Computed values

With LDA, we obtain for Ru$_2$CaS$_4$O$_2$ (space group C2, No. 5) (remark: doubtful: it includes the strain energy of another functional's geometry) a mixing energy relative to CaRu$_2$O$_6$ and CaRu$_2$S$_6$ in the P$\bar{3}$1m structure of 111.3 meV atom⁻¹.